Calculated properties

r2SCAN meta-GGA gives an O atom (neighbours Zn at 1.97 Å (which has 4 O), In at 2.04 Å (5 O), In at 2.05 Å (3 O); 5.2 Å from the defect) at an O vacancy holding one H (charge 0; as H on metal; the missing O was bonded to 2 Ga and 2 Zn; nearest metals Ga at 1.7 Å, Zn at 2.5 Å, Ga at 2.9 Å, In at 3.3 Å and Zn at 3.5 Å) in low-density amorphous InGaZnO$_4$ (5.24 g/cm³) (remark: not checked against measurements; a learned potential made the glass; this form is never the stable one in HSE06) an oxygen-17 isotropic hyperfine coupling (HFC) of -68.0 MHz, a principal ¹⁷O hyperfine coupling constant of smallest magnitude of -54.1 MHz, a ¹⁷O hyperfine principal value (intermediate in magnitude) of -54.4 MHz and a largest-magnitude ¹⁷O A-tensor principal component of -95.5 MHz. rev-vdW-DF2//r2SCAN+rVV10 gives bis(cyclopentadienyl)dimethylhafnium adsorbed on a full inhibitor layer of aniline (bound by aniline + OH* → C6H6N* + H2O; 4.2 per nm²), less one molecule per cell, on amorphous HfO2 with 6.7 OH per nm² (1.19 nm² cell) (remark: not checked against measurements; one patch of a glass that a learned potential made) a molecular E$_{ads}$, negative for exothermic adsorption of -0.67 eV. rev-vdW-DF2 predicts that the bond scission of adsorbed CH$_3$CH$_2$OH that gives CH$_2$CH$_2$OH* and H* on ruthenium (0001) (remark: not checked against measurements) has a reaction energy for separately adsorbed reactants and products of -0.26 eV. transition-state theory on RPBE//r2SCAN+rVV10 predicts that the reaction O-Ta(NMe2)4* + H2O → O-Ta(NMe2)3(OH)* + HNMe2 (co-reactant's ligand exchange; following O-H* + Ta(NMe2)5 → O-Ta(NMe2)4* + HNMe2; the grafted Ta is bonded to one O of the surface) on hydroxylated α-cristobalite SiO$_2$(101) with 4.9 single silanols per nm² (1.63 nm² cell) (remark: r2SCAN+rVV10 missed its lab check on barriers) has a log10 k (s⁻¹) for barrier crossing from the adsorbed state, 300 °C of 7.6 and a log10 k (s⁻¹) for barrier crossing from the adsorbed state, 400 °C of 8.3.